Simulation summary

DFT (PBEsol) gives rhombohedral EuS$_{2}$Tl (R$\bar{3}$m) a plasma energy (carriers by spin, each) of 1.2 eV, a states at Fermi level (carriers by spin, each) of 0.39 per eV per atom, an electron phonon coupling lambda (carriers by spin, each) of 0.20 and a transport electron phonon coupling (carriers by spin, each) of 0.22. r2SCAN meta-GGA gives hexagonal AgIn$_{3}$Rh$_{2}$Y$_{3}$ (P$\bar{6}$2m) a plasma energy (a) of 3.5 eV and a plasma energy (c) of 5.3 eV. r2SCAN meta-GGA gives hexagonal YZn$_{5}$ (P6/mmm) a plasma energy (a) of 5.1 eV and a plasma energy (c) of 5.8 eV. DFT (PBEsol) predicts that tetragonal Co$_{2}$CuPt$_{3}$ (P4/mmm) has a plasma energy (carriers by spin, majority) of 5.2 eV, a states at Fermi level (carriers by spin, majority) of 0.21 per eV per atom, an electron phonon coupling lambda (carriers by spin, majority) of 0.15, a transport electron phonon coupling (carriers by spin, majority) of 0.14, a plasma energy (carriers by spin, minority) of 3.4 eV and a states at Fermi level (carriers by spin, minority) of 0.61 per eV per atom. r2SCAN meta-GGA predicts that orthorhombic CN$_{4}$Ti$_{5}$ (Immm) has a plasma energy of 6.7 eV, a root mean square Fermi speed of 0.66 ×10⁶ m/s, a states of both spins at Fermi level of 0.38 per eV per atom, an electron phonon coupling lambda of 0.65, a transport electron phonon coupling of 0.85 and a phonon energy below which half of the transport coupling lies of 31 meV. r2SCAN meta-GGA predicts that Sr3Ag2 (R-3) has a plasma energy of 2.5 eV, a root mean square Fermi speed of 0.37 ×10⁶ m/s, a states of both spins at Fermi level of 0.60 per eV per atom, an electron phonon coupling lambda of 0.22, a transport electron phonon coupling of 0.22 and a phonon energy below which half of the transport coupling lies of 7.3 meV. DFT (PBEsol) predicts that tetragonal CaGe$_{2}$Mn$_{2}$ (I4/mmm) has a plasma energy (carriers by spin, each) of 1.5 eV, a states at Fermi level (carriers by spin, each) of 0.30 per eV per atom, an electron phonon coupling lambda (carriers by spin, each) of 0.30 and a transport electron phonon coupling (carriers by spin, each) of 0.31. r2SCAN meta-GGA predicts that hexagonal BiCa (P6$_{3}$/mmc) has a plasma energy (a) of 1.6 eV and a plasma energy (c) of 7.9 eV. r2SCAN meta-GGA gives SrCaNi2In4 (Amm2) a plasma energy (a) of 4.9 eV, a plasma energy (b) of 4.2 eV and a plasma energy (c) of 3.3 eV. r2SCAN meta-GGA gives LaBiS (P4/nmm) a plasma energy (a) of 6.3 eV and a plasma energy (c) of 0.69 eV. PBEsol+SOC gives Ca2Pt3ZnSi4 (P-4m2) a plasma energy of 4.9 eV, a root mean square Fermi speed of 0.63 ×10⁶ m/s, a coupling weighted logarithmic mean phonon energy of 13 meV, a coupling weighted root mean square phonon energy of 21 meV, a lambda times mean square phonon energy of 240 meV² and a phonon energy below which half of lambda lies of 10 meV. r2SCAN meta-GGA gives rhombohedral MgRh$_{4}$Y$_{3}$ (R$\bar{3}$m) a plasma energy (a) of 4.9 eV and a plasma energy (c) of 5.1 eV.